Simulation summary

193Ir Mössbauer spectroscopy of tetragonal YIr₄B₄ (yttrium iridium boride) (space group P4₂/n, tetragonal) was studied in DFT-r2SCAN, where its quadrupole splitting (Ir) equals 2.02 mm/s, its field gradient Vzz (Ir) equals 11.8 ×10²¹ V/m² and its field gradient's asymmetry (Ir) equals 0.82. 197Au Mössbauer spectroscopy of tetragonal Pd₂AuO₄ (palladium gold oxide) (space group I4₁/a, tetragonal) was studied in DFT-r2SCAN, where its quadrupole splitting (Au) equals 0.30 mm/s, its field gradient Vzz (Au) equals 2.86 ×10²¹ V/m² and its field gradient's asymmetry (Au) equals 0.00. 197Au Mössbauer spectroscopy of monoclinic TlAu(IO₃)₄ (space group C2, monoclinic) was studied in DFT-r2SCAN, where its quadrupole splitting (Au) equals 1.48 mm/s, its field gradient Vzz (Au) equals 13.8 ×10²¹ V/m² and its field gradient's asymmetry (Au) equals 0.20. 193Ir Mössbauer spectroscopy of rhombohedral Cu₃Ir₃S₈ (copper iridium sulfide) (space group R3̄m, rhombohedral) was studied in DFT-r2SCAN, where its quadrupole splitting (Ir) equals -2.08 mm/s, its field gradient Vzz (Ir) equals -13.4 ×10²¹ V/m² and its field gradient's asymmetry (Ir) equals 0.19. Within DFT-r2SCAN, 197Au Mössbauer spectroscopy of hexagonal Li-Au-Al compound LiAuAl (space group P6₃/mmc, hexagonal) is found to have a quadrupole splitting (Au) of 1.71 mm/s, a field gradient Vzz (Au) of 16.1 ×10²¹ V/m² and a field gradient's asymmetry (Au) of 0.00. The 193Ir Mössbauer spectrum of Sc3Ir2Ga3 (space group P-62m) was studied in DFT-r2SCAN, where its quadrupole splitting (Ir) equals 3.86 mm/s, its field gradient Vzz (Ir) equals 25.0 ×10²¹ V/m² and its field gradient's asymmetry (Ir) equals 0.00. Within r2SCAN+rVV10, 197Au Mössbauer spectroscopy of hexagonal Y₂AgAuSe₄ (yttrium silver gold selenide) (space group P6̄m2, hexagonal) is found to have a quadrupole splitting (Au) of -4.36 mm/s, a field gradient Vzz (Au) of -41.1 ×10²¹ V/m² and a field gradient's asymmetry (Au) of 0.00. Within r2SCAN+rVV10, 197Au Mössbauer spectroscopy of orthorhombic YAuSnSeS₂ (space group Cmcm, orthorhombic) is found to have a quadrupole splitting (Au) of -4.47 mm/s, a field gradient Vzz (Au) of -42.1 ×10²¹ V/m² and a field gradient's asymmetry (Au) of 0.10. 197Au Mössbauer spectroscopy of trigonal AuSbTe (space group P3m1, trigonal) was studied in r2SCAN+rVV10, where its quadrupole splitting (Au) equals 0.13 mm/s, its field gradient Vzz (Au) equals 1.25 ×10²¹ V/m² and its field gradient's asymmetry (Au) equals 0.00. Within DFT-r2SCAN, the 193Ir Mössbauer spectrum of La2Fe3IrGe4 (space group P-4m2) is found to have a quadrupole splitting (Ir) of -0.15 mm/s, a field gradient Vzz (Ir) of -0.84 ×10²¹ V/m² and a field gradient's asymmetry (Ir) of 0.90. Within DFT-r2SCAN, 197Au Mössbauer spectroscopy of hexagonal Hf-Au-Sn compound Hf₆AuSn₂ (space group P6̄2m, hexagonal) is found to have a quadrupole splitting (Au) of 2.91 mm/s, a field gradient Vzz (Au) of 27.4 ×10²¹ V/m² and a field gradient's asymmetry (Au) of 0.00. 197Au Mössbauer spectroscopy of orthorhombic Zr₃AuO (zirconium gold oxide) (space group Cmcm, orthorhombic) was studied in DFT-r2SCAN, where its quadrupole splitting (Au) equals 3.73 mm/s, its field gradient Vzz (Au) equals 34.5 ×10²¹ V/m² and its field gradient's asymmetry (Au) equals 0.35. 197Au Mössbauer spectroscopy of monoclinic AuSn₄Se₂S (space group P2/m, monoclinic) was studied in r2SCAN+rVV10, where its quadrupole splitting (Au) equals -1.49 mm/s, its field gradient Vzz (Au) equals -13.1 ×10²¹ V/m² and its field gradient's asymmetry (Au) equals 0.69. 197Au Mössbauer spectroscopy of orthorhombic ScAu₂Ge (scandium gold germanide) (space group Cmcm, orthorhombic) was studied in DFT-r2SCAN, where its quadrupole splitting (Au) equals 1.11 mm/s, its field gradient Vzz (Au) equals 9.62 ×10²¹ V/m² and its field gradient's asymmetry (Au) equals 0.75. 193Ir Mössbauer spectroscopy of monoclinic Na₃IrF₆ (sodium iridium fluoride) (space group P2₁/c, monoclinic) was studied in DFT-r2SCAN, where its quadrupole splitting (Ir) equals -0.31 mm/s, its field gradient Vzz (Ir) equals -1.87 ×10²¹ V/m² and its field gradient's asymmetry (Ir) equals 0.72. 197Au Mössbauer spectroscopy of cubic Ti-Rh-Au compound Ti₆RhAu (space group Pm3̄, cubic) was studied in DFT-r2SCAN, where its quadrupole splitting (Au) equals 0.10 mm/s, its field gradient Vzz (Au) equals 0.95 ×10²¹ V/m² and its field gradient's asymmetry (Au) equals 0.42. Within DFT-r2SCAN, 193Ir Mössbauer spectroscopy of rhombohedral Co-Ir-Ga compound CoIr₂Ga₄ (space group R3̄m, rhombohedral) is found to have a quadrupole splitting (Ir) of 0.32 mm/s, a field gradient Vzz (Ir) of 2.07 ×10²¹ V/m² and a field gradient's asymmetry (Ir) of 0.00. Within DFT-r2SCAN, 197Au Mössbauer spectroscopy of trigonal Sr₆Au₂N₃Cl (space group P3̄m1, trigonal) is found to have a quadrupole splitting (Au) of 1.04 mm/s, a field gradient Vzz (Au) of 9.83 ×10²¹ V/m² and a field gradient's asymmetry (Au) of 0.00. Within r2SCAN+rVV10, 197Au Mössbauer spectroscopy of rhombohedral CsAuBr₂ (cesium gold bromide) (space group R3̄m, rhombohedral) is found to have a quadrupole splitting (Au) of -4.07 mm/s, a field gradient Vzz (Au) of -38.4 ×10²¹ V/m² and a field gradient's asymmetry (Au) of 0.00. Within DFT-r2SCAN, 193Ir Mössbauer spectroscopy of orthorhombic Zr₃Ir₂CuZnAl₂ (space group Amm2, orthorhombic) is found to have a quadrupole splitting (Ir) of 6.55 mm/s, a field gradient Vzz (Ir) of 42.4 ×10²¹ V/m² and a field gradient's asymmetry (Ir) of 0.07. The 197Au Mössbauer spectrum of Y3Mg3Ag2Au (space group P-62m) was studied in DFT-r2SCAN, where its quadrupole splitting (Au) equals 0.28 mm/s, its field gradient Vzz (Au) equals 2.68 ×10²¹ V/m² and its field gradient's asymmetry (Au) equals 0.00. Within DFT-r2SCAN, the 193Ir Mössbauer spectrum of Y3Ir2Sn4 (space group C2/m) is found to have a quadrupole splitting (Ir) of 2.06 mm/s, a field gradient Vzz (Ir) of 12.5 ×10²¹ V/m² and a field gradient's asymmetry (Ir) of 0.65. Within DFT-r2SCAN, 197Au Mössbauer spectroscopy of tetragonal ScAuAs₂ (scandium gold arsenide) (space group P4/nmm, tetragonal) is found to have a quadrupole splitting (Au) of 1.09 mm/s, a field gradient Vzz (Au) of 10.3 ×10²¹ V/m² and a field gradient's asymmetry (Au) of 0.00. Within DFT-r2SCAN, the 197Au Mössbauer spectrum of Hf4IrAu (space group P4/mmm) is found to have a quadrupole splitting (Au) of -2.18 mm/s, a field gradient Vzz (Au) of -20.5 ×10²¹ V/m² and a field gradient's asymmetry (Au) of 0.00. Within DFT-r2SCAN, 193Ir Mössbauer spectroscopy of monoclinic Ir-Pd-Pt compound IrPd₈Pt₂ (space group C2/m, monoclinic) is found to have a quadrupole splitting (Ir) of -0.33 mm/s, a field gradient Vzz (Ir) of -2.07 ×10²¹ V/m² and a field gradient's asymmetry (Ir) of 0.56. 193Ir Mössbauer spectroscopy of orthorhombic Zr-Ir-Pd compound Zr₂IrPd (space group Amm2, orthorhombic) was studied in DFT-r2SCAN, where its quadrupole splitting (Ir) equals 3.07 mm/s, its field gradient Vzz (Ir) equals 19.0 ×10²¹ V/m² and its field gradient's asymmetry (Ir) equals 0.55. 193Ir Mössbauer spectroscopy of monoclinic Sr₂PtIrO₆ (strontium platinum iridium oxide) (space group C2/m, monoclinic) was studied in DFT-r2SCAN, where its quadrupole splitting (Ir) equals -3.25 mm/s, its field gradient Vzz (Ir) equals -21.1 ×10²¹ V/m² and its field gradient's asymmetry (Ir) equals 0.03. Within r2SCAN+rVV10, 197Au Mössbauer spectroscopy of monoclinic TlMgAuSe₂ (thallium magnesium gold selenide) (space group P2/c, monoclinic) is found to have a quadrupole splitting (Au) of -5.28 mm/s, a field gradient Vzz (Au) of -48.7 ×10²¹ V/m² and a field gradient's asymmetry (Au) of 0.36. Within r2SCAN+rVV10, 193Ir Mössbauer spectroscopy of monoclinic PdIrSe₄ (palladium iridium selenide) (space group P2/m, monoclinic) is found to have a quadrupole splitting (Ir) of 1.70 mm/s, a field gradient Vzz (Ir) of 11.0 ×10²¹ V/m² and a field gradient's asymmetry (Ir) of 0.17. Within DFT-r2SCAN, the 197Au Mössbauer spectrum of Hf3NiPdAuAl3 (space group P-6) is found to have a quadrupole splitting (Au) of 1.57 mm/s, a field gradient Vzz (Au) of 14.8 ×10²¹ V/m² and a field gradient's asymmetry (Au) of 0.00. Within DFT-r2SCAN, 193Ir Mössbauer spectroscopy of orthorhombic Cr-Ir compound CrIr (space group Cmmm, orthorhombic) is found to have a quadrupole splitting (Ir) of 1.31 mm/s, a field gradient Vzz (Ir) of 8.02 ×10²¹ V/m² and a field gradient's asymmetry (Ir) of 0.59. 197Au Mössbauer spectroscopy of tetragonal Fe-Pt-Au compound FePt₄Au (space group P4/mmm, tetragonal) was studied in DFT-r2SCAN, where its quadrupole splitting (Au) equals -0.18 mm/s, its field gradient Vzz (Au) equals -1.70 ×10²¹ V/m² and its field gradient's asymmetry (Au) equals 0.00.